First-principles data

crystal, symmetry, system, functional, result
orthorhombic Y₂Se₂S, Immm, "(010) face, Y₂Se₂S termination above Y₂Se₂S", r2SCAN+rVV10, change in distance of the outermost Y atoms from the slab midplane on relaxation -0.15 Å; change in distance of the outermost Se atoms from the slab midplane on relaxation 0.05 Å; change in distance of the outermost S atoms from the slab midplane on relaxation 0.30 Å
orthorhombic Cu₂CaO₃, Pmmn, "(110) face, half a plane of O termination above Cu, O and Ca", DFT (r2SCAN), change in distance of the outermost O atoms from the slab midplane on relaxation -0.01 Å
Sc3Se2S2, C2/m, "(100) surface, ending in half a plane of Sc over SeS", DFT (r2SCAN), change in distance of the outermost Sc atoms from the slab midplane on relaxation -0.53 Å
orthorhombic tellurium tetrafluoride (TeF₄), P2₁2₁2₁, "(102) face, F termination above 2 F, F and Te₂F₃", r2SCAN+rVV10, change in distance of the outermost F atoms from the slab midplane on relaxation -0.07 Å
AgRuO3, R-3, "(10-14) surface, ending in Ag over RuO", DFT (r2SCAN), change in distance of the outermost Ag atoms from the slab midplane on relaxation -0.55 Å
olivine Mn₂GeS₄, -, "(100) face, Mn termination above 2 S", DFT (r2SCAN), change in distance of the outermost Mn atoms from the slab midplane on relaxation -1.54 Å
orthorhombic Ir₂CaO₆, Pnma, "(100) face, 2 O termination above O", DFT (r2SCAN), change in distance of the outermost O atoms from the slab midplane on relaxation 0.91 Å
CuS2, Pnnm, "(010) surface, ending in S over Cu", DFT (r2SCAN), change in distance of the outermost S atoms from the slab midplane on relaxation 0.05 Å